Calculated properties

According to HSE06, an adatom of Ni on free-standing monolayer SnS (puckered) (remark: the same atoms are lower as another defect; such sites, shapes and spins missed their lab check) has a shortest Ni–S interatomic distance at charge -1 of 2.14 Å, a net Bader charge of Ni in the -1 charge state of 0.02 e, a net spin magnetic moment (q = -2) of 0.0 μ_B, a shortest Ni–S interatomic distance at charge -2 of 2.14 Å and a net Bader charge of Ni in the -2 charge state of 0.01 e.